AgInSiS4 in I-4 by r2SCAN meta-GGA (remark: signs depend on the cell's orientation) -> second-harmonic coefficient (d31) 24.3 pm/V, second-harmonic coefficient (d14) -14.6 pm/V
Sb$_2$(SO$_4$)$_3$ in R-3c, No. 167 by r2SCAN meta-GGA (remark: has imaginary modes; without LO-TO splitting) -> top optical phonon 1285 cm⁻¹
Hg2As3Br in C2/c, holes by HSE06 + spin-orbit coupling -> Seebeck coefficient at 600 K (doping 1e+18 per cm³) 639 μV/K, Seebeck coefficient at 600 K (doping 1e+19 per cm³) 441 μV/K, Seebeck coefficient at 600 K (doping 1e+20 per cm³) 254 μV/K, Seebeck coefficient at 600 K (doping 1e+21 per cm³) 117 μV/K
CuBe$_2$GaTe$_4$ in I-42m, No. 121 by r2SCAN and r2SCAN+rVV10 (remark: signs depend on the cell's orientation) -> Pockels coefficient (r63) -2.07 pm/V, Pockels coefficient (r41) -1.98 pm/V
La2RhN3 in Immm by r2SCAN meta-GGA -> plasma energy (a) 1.4 eV, plasma energy (b) 6.3 eV, plasma energy (c) 1.1 eV
Mg4Sb2O9 in P-3c1, at 300 K by r2SCAN meta-GGA -> frequency below which heat is carried in 100 nm grains (50%) 95 cm-1, frequency below which heat is carried in 100 nm grains (90%) 251 cm-1
BaGeTeO$_6$ in P-31c, No. 163, electron carriers by HSE06 + spin-orbit coupling -> Seebeck coefficient at 900 K (doping 1e+18 per cm³) -547 μV/K, Seebeck coefficient at 900 K (doping 1e+19 per cm³) -350 μV/K, Seebeck coefficient at 900 K (doping 1e+20 per cm³) -167 μV/K
hexagonal FeGe in P6/mmm, No. 191, at T = 300 K by r2SCAN meta-GGA -> frequency below which heat is carried (50%) 94 cm-1, frequency below which heat is carried (90%) 219 cm-1
ordered In$_{1.75}$Ga$_{0.25}$O$_3$ in C2/c, No. 15 by r2SCAN meta-GGA -> highest polar longitudinal frequency 629 cm-1
Li$_2$Fe$_3$SnO$_8$ in Cc, No. 9 by r2SCAN+U -> energy of formation -1.80 eV per atom
BiFeO$_3$ in R3m, No. 160 by r2SCAN+U (remark: has imaginary modes) -> most imaginary phonon frequency -120 cm-1, highest phonon frequency 699 cm-1, highest longitudinal phonon frequency at gamma 630 cm-1
CuWO$_4$ in P-1, No. 2, at T = 600 K by r2SCAN meta-GGA -> lattice thermal conductivity 2.7 W/(m K), isotopically pure lattice thermal conductivity 2.7 W/(m K), lattice thermal conductivity in 100 nm grains 2.2 W/(m K), lattice thermal diffusivity 1.0 mm²/s, isochoric heat capacity 2.66 MJ/(m³ K), heat capacity weighted anharmonic linewidth percent of frequency 4.7
BaAg$_2$SnS$_4$ in I222, No. 23 by r2SCAN meta-GGA -> refractive indices for light polarised (along a) 2.540, refractive indices for light polarised (along b) 2.459, refractive indices for light polarised (along c) 2.319
BaMnPF in P4/nmm, No. 129, at T = 300 K by r2SCAN meta-GGA -> lattice thermal conductivity 7.3 W/(m K), isotopically pure lattice thermal conductivity 7.3 W/(m K), lattice thermal conductivity in 100 nm grains 4.3 W/(m K), lattice thermal diffusivity 3.9 mm²/s, isochoric heat capacity 1.86 MJ/(m³ K), heat capacity weighted anharmonic linewidth percent of frequency 1.1
epsilon-InSe, at T = 300 K by r2SCAN+rVV10 -> median speed (heat carriers along the best direction) 1.3 km/s, median lifetime (heat carriers along the best direction) 43 ps
Aurivillius-phase CaBi$_2$Ta$_2$O$_9$ in Cmc2$_1$, No. 36 by r2SCAN meta-GGA -> vibrational free energy (50 K) 60 meV/atom, vibrational free energy (100 K) 57 meV/atom, vibrational free energy (200 K) 46 meV/atom, vibrational free energy (298 K) 26 meV/atom, vibrational free energy (600 K) -72 meV/atom, vibrational free energy (1000 K) -257 meV/atom